With transition-state theory on rev-vdW-DF2//r²SCAN+rVV10, we obtain for the etch step (*O)2Si(OH)2 + HF(g) + H2O(g) → (*O)2SiF(OH) + H2O(g) + H2O(g) (HF replacing OH, with H2O as the proton's relay) on amorphous SiO<sub>2</sub> surface with 4.1 OH nm⁻² (at a site where one Si atom starts bonded to O at 1.60, O at 1.63, O at 1.64, O at 1.64 Å, 1.45 nm² cell) (remark: r2SCAN+rVV10 missed its lab check on barriers; one patch of a glass that a learned potential made; one site of one small amorphous model; the products lie above the transition state; the surface is metastable, as it has a lower form) a log10 k<sub>ads</sub>→TS (s⁻¹) at 25 °C, adsorbed state as reactant of -0.1, a log10 k<sub>ads</sub>→TS (s⁻¹) at 250 °C, adsorbed state as reactant of 4.7 and a log10 k<sub>ads</sub>→TS (s⁻¹) at 600 °C, adsorbed state as reactant of 7.2.
With transition-state theory on r²SCAN+rVV10, we obtain for the etch step *IrBr + *Br → IrBr2(g) (the Ir is an adatom, and takes Br from the terrace) on Ir(111) with 3.9 Br/nm² on the terrace (1.02 nm² cell) (remark: not checked against measurements; the products lie above the transition state) a log10 of the first-order rate constant k (s⁻¹) for crossing the barrier at 25 °C of 11.6, a log10 of the first-order rate constant k (s⁻¹) for crossing the barrier at 250 °C of 11.9 and a log10 of the first-order rate constant k (s⁻¹) for crossing the barrier at 600 °C of 12.1.
Calculations on the etch step *MoO2 + *F → MoO2F(g) (the Mo is an adatom, and takes F from the terrace) on Mo(110) with 3.6 F/nm² on the terrace (1.12 nm² cell) with transition-state theory on RPBE//r²SCAN+rVV10 (remark: not checked against measurements; a higher saddle may lie on the way; the products lie above the transition state) yield a log10 of the first-order rate constant k (s⁻¹) for crossing the barrier at 25 °C of -3.6, a log10 of the first-order rate constant k (s⁻¹) for crossing the barrier at 250 °C of 3.4 and a log10 of the first-order rate constant k (s⁻¹) for crossing the barrier at 600 °C of 7.2.
With transition-state theory on r²SCAN+rVV10, we obtain for the reaction Be (adatom) + Al (top layer) → Be (top layer) + Al (adatom) (an adatom's exchange into the top layer) on bare AlN(10-10) surface (1.23 nm² cell) (remark: not checked against measurements) a base-10 logarithm of the barrier-crossing rate constant in s⁻¹ at 1100 °C of 8.9, a base-10 logarithm of the barrier-crossing rate constant in s⁻¹ at 1350 °C of 9.5 and a base-10 logarithm of the barrier-crossing rate constant in s⁻¹ at 1600 °C of 10.0.
Calculations on the reaction SiHCl3(g) → SiCl3* + H* (dissociative adsorption) at neighbouring atoms of two dimers in one row (bare Si and bare Si) on clean Si(001)-2x1 (2.36 nm² cell) with transition-state theory on HSE06-D3(BJ)//r²SCAN+rVV10 (remark: r2SCAN+rVV10 missed its lab check on barriers; the path was followed in a higher electronic state) yield a log10 k<sub>ads</sub>→TS (k in s⁻¹) at 800 °C of 11.4 and a log10 k<sub>ads</sub>→TS (k in s⁻¹) at 1000 °C of 11.5.
With transition-state theory on r²SCAN+rVV10, we obtain for the ligand transfer F* + Ga(NMe2)3 → NMe2* + GaF(NMe2)2, which hands NMe2 to a top Hf atom (originally bonded to 6 F) on HfF<sub>4</sub>(100) surface (1.52 nm² cell) (remark: this method missed its lab check on barriers; a higher saddle may lie on the way; a lower path may exist; the products lie above the transition state) a log10 k<sub>ads</sub>→TS (s⁻¹) at 150 °C, adsorbed state as reactant of 2.6, a log10 k<sub>ads</sub>→TS (s⁻¹) at 250 °C, adsorbed state as reactant of 4.4 and a log10 k<sub>ads</sub>→TS (s⁻¹) at 350 °C, adsorbed state as reactant of 5.7.
Calculations on the reaction O-H* + InEt3 → O-InEt2* + C2H6 (first ligand exchange) on hydroxylated ZnO (wurtzite) (0001), 5.6 bridging OH/nm^2 (1.08 nm² cell) with transition-state theory on rev-vdW-DF2//r²SCAN+rVV10 (remark: r2SCAN+rVV10 missed its lab check on barriers; the polar slab has an unscreened field) yield a log₁₀ of the first-order rate constant for crossing the barrier from an intermediate, in s⁻¹, at 100 °C of 3.2, a log₁₀ of the first-order rate constant for crossing the barrier from an intermediate, in s⁻¹, at 200 °C of 5.2, a log₁₀ of the first-order rate constant for crossing the barrier from an intermediate, in s⁻¹, at 300 °C of 6.4 and a log₁₀ of the first-order rate constant for crossing the barrier from an intermediate, in s⁻¹, at 400 °C of 7.3.
Calculations on the reaction N-H* + SiMe3(NHSiMe3) → N-SiMe3* + SiMe3(NH2) (first ligand exchange) on β-Si<sub>3</sub>N<sub>4</sub>(0001) terminated with 6.0 NH<sub>2</sub> and 6.0 NH groups per nm² (1.50 nm² cell) with transition-state theory on ωB97M-V//r²SCAN+rVV10 with a CCSD(T) cluster correction (remark: r2SCAN+rVV10 missed its lab check on barriers) yield a log10 k<sub>ads</sub>→TS (k in s⁻¹) at 100 °C of -17.6, a log10 k<sub>ads</sub>→TS (k in s⁻¹) at 200 °C of -11.5, a log10 k<sub>ads</sub>→TS (k in s⁻¹) at 300 °C of -7.5 and a log10 k<sub>ads</sub>→TS (k in s⁻¹) at 400 °C of -4.7.